HSE06+D3(BJ) gives Ta5NbC3Se6 (#8) a calculated band-gap energy of 0.00 eV.
PET-OMat-S+D3(BJ) (machine-learned potential) predicts that WMoSTe3 (#6) has a V/N of 22.8 Å³/atom.
PBEsol gives KPtO6I(11-20) (#149) (10.4 Å film) an E_vac − E_VBM of 6.30 eV.
PBEsol predicts that hafnium at the zirconium position (14-fold site) in Zr3AlN (#63) (16.7% Hf) has an electronic DOS in a window of about ±0.4 eV centered on the Fermi energy of 0.595 states/eV per atom.
r2SCAN gives silicon at the platinum position (site 3 of 3) in Pt3Al (#127) (1 in 24) (remark: doubtful: the cells may differ in a second way, such as a distortion that only some of them made, so their differences needn't come from the stated change) an average of the 12 shortest interatomic distances from the doping site of 2.735 Å.
MS-B86bl gives a (010)-oriented film of Cs2Se (about 10 Å thick, with Rb for the outermost Cs) a CBM depth below vacuum of 0.78 eV.
PBEsol predicts that Ta3Te4(0001) (#176) (5.3 Å film) has a γ_surf of 0.87 J/m².
HSE12s gives TaPt3Ni(001) (#15) (6.7 Å film) a workfunction of 5.09 eV.
r2SCAN predicts that Be2SeTe (#122) has a median optical excitation energy of 6.200 eV.
r2SCAN gives Se substituting for S (site 1 of 3) in La3MnGaS7 (P63) (1 in 14) (remark: not the ground state) a substitution energy E_sub of 0.46 eV.
PBEsol predicts that In2PSb (#5) has a calculated band-gap energy of 0.00 eV.
PBEsol gives Ta3WMo2(101) (#123) (12.1 Å film) an electronic DOS in a window of about ±0.2 eV centered on the Fermi energy of 0.885 states/eV per atom.
PBEsol predicts that Cu substituting for Zn in ScAg2ZnF7 (Imm2) (1 in 4) has a substitution energy E_sub of 2.49 eV.
MACE-MPA-0 (machine-learned potential) predicts that TaNiSi(100) (#62) (6.2 Å film) has a γ_surf of 2.95 J/m².
MS-PBEl predicts that ZrNiSi (#62) has an electronic DOS in a window of about ±0.4 eV centered on the Fermi energy of 0.439 states/eV per atom.
PBEsol+DMFT gives rhombohedral LaCuO3 a maximum dynamically screened moment of a d shell in the paramagnetic state of 0.105 μ_B and a max. instantaneous d moment of 0.941 μ_B.
PBEsol gives Cu2ZnSiS2Se2 (#5) (remark: doubtful) an ε∞ (isotropic average) of 8.853 and an isotropically averaged refractive index n(λ → ∞) of 2.975.
HSE06 predicts that LaCuIn(10-10) (#189) (19.3 Å film) has a workfunction of 2.79 eV.
HISS predicts that CoPdZrSi2 (#22) has an electronic DOS in a window of about ±0.4 eV centered on the Fermi energy of 0.366 states/eV per atom and a mixing energy relative to Co2ZrSi2 and Pd2ZrSi2 in the I4/mmm structure of 107.3 meV atom⁻¹.
HSE06 predicts that Sn4PtS3Se7 (#8) (remark: doubtful: differences from other cells or methods may come from unequal k-meshes, smearings or other settings) has an average electron effective mass of 0.59 mₑ.
r2SCAN+rVV10 predicts that a neutral oxygen vacancy (site 1 of 4) in ZnAl4O7 (#15) (48-atom cell, from the pure elements) (remark: doubtful: it includes the strain energy of another functional's geometry) has a defect formation enthalpy ΔHf of 6.93 eV.
HSE06 gives chromium at the manganese position in Sc2MnTiO6 (#146) (1 in 4) (remark: doubtful: the run may have ended in a false, metastable or unconverged electronic or spin state) a calculated largest spacing between adjacent energy levels near the Fermi level of 2.541 eV and a calculated E_gap (HOMO-LUMO) of 0.000 eV.
PBEsol predicts that La3NiInSbS6 (#1) (middle pair) (remark: not the ground state) has a total magnetic moment per cell of 4 μ_B and a maximum local spin moment of 1.081 μ_B.
HSE06 gives neutral calcium on the iridium site in BaCaIr2N2 (#115) (24-atom cell) an electronic DOS in a window of about ±0.4 eV centered on the Fermi energy of 0.291 states/eV per atom.
r2SCAN gives La2O3 (#148) a cell parameter a of 6.266 Å and a length of lattice vector c of 16.60 Å.
HSE06 predicts that arsenopyrite-type FeAsTe(010) (6.0 Å film) has a calculated band-gap energy of 1.18 eV.
r2SCAN predicts that Ba2NiZn(11-20) (#160) (4.3 Å film) has an electronic DOS in a window of about ±0.2 eV centered on the Fermi energy of 0.501 states/eV per atom.
PBEsol gives the (101) surface of PdNi4 (I4/mmm) (10.1 Å film) an average distance from each atom to its closest neighbor of 2.416 Å, a slab thickness d between the centres of the outermost atoms of 9.142 Å and a minimum distance between any two atoms of 2.358 Å.
r2SCAN gives Mg3Pd2Au4Zn3 (#44) a formation energy of -0.51 eV atom⁻¹.
PET-OMat-S (machine-learned potential) gives Ta2Nb3Ge (#65) a shear sound speed (polycrystalline) of 2.103 km s⁻¹ and a Debye temperature from elastic constants of 270.3 K.
HSE06+BSE predicts that an isolated sheet of AsSBr (#11) (1 layer) has a binding energy of the lowest zero-momentum exciton of 0.796 eV and an energy of the lowest optically active exciton of 1.834 eV.
r2SCAN predicts that Mg2FePd9 (#123) has an electronic DOS in a window of about ±0.4 eV centered on the Fermi energy of 0.777 states/eV per atom, a spin polarization P close to the Fermi level of -19.91 % and a maximum local spin moment of 3.548 μ_B.